DFT results

| crystal | space group | case | theory | work function [eV] |
|---|---|---|---|---|
| monoclinic Y4AsTe2Se | P2/m, monoclinic | (111) face, outermost layer 2 Y, subsurface AsTe2Se | r2SCAN+rVV10 | 3.0 |